* orthorhombic GaAl$_{5}$N$_{6}$ (space group Amm2, orthorhombic), neutral vacant N site (VN) (site 2 of 6), 48-site supercell, all Δμ = 0 relative to the elemental phases: DFT (LDA) (remark: doubtful: it includes the strain energy of another functional's geometry) defect formation enthalpy ΔH$_{f}$ 6.14 eV